First-principles data

DFT (PBE) gives the orthorhombic InAl₂As₃ (010) surface in #44 (12.4 Å film) a mean distance to the nearest neighbour of 2.495 Å, a distance between the film's outermost nuclei of 11.09 Å and a shortest distance between two atoms of 2.446 Å.

DFT (PBE) predicts that the orthorhombic AuGa (100) surface in #62 (15.5 Å film) has a mean distance to the nearest neighbour of 2.639 Å, a distance between the film's outermost nuclei of 14.36 Å and a shortest distance between two atoms of 2.616 Å.

r2SCAN meta-GGA gives the orthorhombic Zr₂NbCN₂ (010) surface in #44 (6.8 Å film) a mean distance to the nearest neighbour of 2.199 Å, a distance between the film's outermost nuclei of 4.731 Å and a shortest distance between two atoms of 2.055 Å.

DFT (PBEsol) gives the (010) surface of orthorhombic TiNiSi in Pnma (7.3 Å film) a mean distance to the nearest neighbour of 2.343 Å, a distance between the film's outermost nuclei of 5.758 Å and a shortest distance between two atoms of 2.244 Å.

DFT (PBEsol) gives the orthorhombic HfTa₂C₃ (010) surface in #71 (6.7 Å film) a mean distance to the nearest neighbour of 2.176 Å, a distance between the film's outermost nuclei of 4.607 Å and a shortest distance between two atoms of 2.081 Å.

DFT (PBEsol) gives the CuPt-ordered Ga₀.₅Al₀.₅As (112̄0) surface (4.0 Å film) a mean distance to the nearest neighbour of 2.405 Å, a distance between the film's outermost nuclei of 2.511 Å and a shortest distance between two atoms of 2.403 Å.

DFT (PBE) predicts that the orthorhombic TiSiO₄ (100) surface in #65 (12.6 Å film) has a mean distance to the nearest neighbour of 1.787 Å, a distance between the film's outermost nuclei of 12.19 Å and a shortest distance between two atoms of 1.682 Å.

DFT (PBEsol) predicts that the orthorhombic VWN₂ (100) surface in #44 (4.2 Å film) has a mean distance to the nearest neighbour of 2.010 Å, a distance between the film's outermost nuclei of 2.639 Å and a shortest distance between two atoms of 1.976 Å.

DFT (PBE) gives the rhombohedral CuMnSe₂ (112̄0) surface in #166 (7.4 Å film) a mean distance to the nearest neighbour of 2.385 Å, a distance between the film's outermost nuclei of 6.150 Å and a shortest distance between two atoms of 2.300 Å.

r2SCAN meta-GGA predicts that the (311) surface of Sn in Fm-3m (8.6 Å film) has a mean distance to the nearest neighbour of 3.062 Å, a distance between the film's outermost nuclei of 6.303 Å and a shortest distance between two atoms of 2.966 Å.

DFT (PBEsol) gives the (110) surface of cubic SrF2 in Fm-3m (10.2 Å film) a mean distance to the nearest neighbour of 2.435 Å, a distance between the film's outermost nuclei of 8.092 Å and a shortest distance between two atoms of 2.386 Å.

r2SCAN meta-GGA predicts that the rhombohedral CoNiGeSi₃ (112̄0) surface in #160 (7.6 Å film) has a mean distance to the nearest neighbour of 2.319 Å, a distance between the film's outermost nuclei of 6.078 Å and a shortest distance between two atoms of 2.287 Å.